We ran r2SCAN meta-GGA on orthorhombic V₃AlB₂ in Pmmn and found that its net magnetization is 0.0 Bohr magnetons per atom.
We ran DFT (PBE) on rhombohedral OsBeB₃ in R3m and found that its net magnetization is 0.0 Bohr magnetons per atom.
When cubic Ni₃Te₄ in Fd3̄m is calculated with DFT (PBE), the net magnetization is 0.0 Bohr magnetons per atom.
We ran r2SCAN meta-GGA on NaBiCu2F8 in I422 and found that its net magnetization is 0.0 Bohr magnetons per atom.
When NaAgF2 in Fd-3m is calculated with r2SCAN meta-GGA, the net magnetization is 0.0 Bohr magnetons per atom.
When cubic EuRe₂ in Fd3̄m is calculated with r2SCAN meta-GGA, the net magnetization is 0.0 Bohr magnetons per atom.
We ran DFT (PBE) on orthorhombic LuWB₄ in Cmmm and found that its net magnetization is 0.0 Bohr magnetons per atom.
We ran r2SCAN meta-GGA on tetragonal TlCu₂Se₂ in I4/mmm and found that its net magnetization is 0.0 Bohr magnetons per atom.
We ran r2SCAN meta-GGA on cubic Mg₃Ag in Fm3̄m and found that its net magnetization is 0.0 Bohr magnetons per atom.
We ran HSE06 hybrid DFT on cubic RbFePdF₆ in F4̄3m and found that its net magnetization is 0.3 Bohr magnetons per atom.
When hexagonal CsMnI₃ in P6₃/mmc is calculated with r2SCAN+U+rVV10, the net magnetization is 0.0 Bohr magnetons per atom.
We ran r2SCAN meta-GGA on hexagonal Co₄NiRu in P6̄ and found that its net magnetization is 1.5 Bohr magnetons per atom.